LaCl3 (10-10), reaction La* + 3 Cl* + 2 SMe2(g) → La vacancy + LaCl3(SMe2)2(g) at a top La atom (originally bonded to 8 Cl), simulation cell with a 1.96 nm² cross-section parallel to the surface by r2SCAN+rVV10 (remark: not checked against measurements) => overall energy of reaction per atom etched 2.92 eV
H2O adsorbed on silicon-terminated NiSi2(111) after deposition of 15.6 at./nm² of silicon, 1.15 nm² of surface per periodic cell by r2SCAN+rVV10//rev-vdW-DF2 (remark: the same calculation in rev-vdW-DF2 missed its lab check on clean surfaces) => E_ads (negative if bound) -0.20 eV
monoclinic ZrO2, tantalum-lanthanum pair (TaZr–LaZr), -1 charge state, S = 1/2, symmetry close to C1 by r2SCAN on HSE06 geometries => N↑ − N↓ summed over all La atoms 0.00 electrons, N↑ − N↓ summed over all O atoms 0.25 electrons, N↑ − N↓ summed over all Ta atoms 0.58 electrons, N↑ − N↓ summed over all Zr atoms 0.16 electrons
ZnSe (No. 216), zinc vacancy in the core of the 30° Zn-core Shockley partial, Burgers vector 1/6⟨112⟩, line along ⟨110⟩, glide plane (111), core structure: glide set, unreconstructed, one defect per 16.0 Å of line by HSE06 on r2SCAN geometries (remark: the same calculation in r2SCAN missed its lab check in Si; includes the potential of a charged line, which depends on the cell) => segregation energy to the dislocation for charge state -2, sign chosen so that positive means attraction 1.82 eV
an interstitial N2 molecule in amorphous In-Zn oxide (In:Zn = 5:1), mean over sites beside voids by HISS + transition-state theory with r2SCAN prefactors (remark: a learned potential made the glass; not checked against measurements; a lower hop is often missed; one hop doesn't show how mobile it is) => log10 of the hop frequency (s⁻¹) of N2 over its lowest migration barrier at 100 °C, q = 0 -11.4, log10 of the hop frequency (s⁻¹) of N2 over its lowest migration barrier at 250 °C, q = 0 -4.6, log10 of the hop frequency (s⁻¹) of N2 over its lowest migration barrier at 400 °C, q = 0 -0.8
m-HfO2, boron atom occupying a hafnium lattice site (BHf), +3 charge state, B relaxes to an interstitial-like position next to the vacated site by HSE => d(B–O) for the nearest O atom among the neighbours of B and of its original site 1.39 angstrom, B–O bond-stretching force constant (closest O atom among the neighbours of B and of its original site) 20.7 eV/Å², B–O distance for the 2nd nearest O atom among the neighbors of B and of its initial site 1.41 angstrom, spring constant for stretching between boron and the 2nd closest oxygen atom adjacent to it or to its initial position 17.9 eV/Å², B–O distance for the 3rd nearest O atom among the neighbors of B and of its initial site 1.44 angstrom, B–O stretching force constant for the 3rd nearest O among the neighbors of B and of its initial site 12.9 eV/Å²
a shorted capacitor of polar (Pca21) ZrO2 (001) between Mo(110) electrodes, 8 cation planes thick, bcc Mo strained to fit the film, abrupt single-domain model, polarization counted from cubic fluorite, with 1/2 F added for each outermost cation at its top interface, polarized toward the top interface by LDA on r2SCAN+rVV10 geometries (remark: the same calculation in HSE06 missed its lab check) => n-type SBH (polarization away from the interface) 1.14 eV, conduction-band offset from the electrode Fermi level (P toward the interface) 1.28 eV, Schottky barrier for holes ΦBp (P away from the contact) 2.66 eV, hole injection barrier at the electrode to which the polarization points 2.52 eV
4H-SiC(11-20) (rest of the surface covered with H), reaction CH3Cl(g) → CH3* + Cl* (dissociative adsorption; CH3 goes to the C atom and Cl to the Si atom) at two bonded surface atoms (bare Si and bare C), calculated in a cell of 1.07 square nanometers by r2SCAN+rVV10 => dTS(C-C) for the new bond 3.25 angstrom, TS bond length of the new Cl-Si bond 2.22 angstrom, saddle-point distance R(C···Cl) of the bond broken in the reaction 2.27 angstrom, TS imaginary frequency (lower bound) 1003 cm-1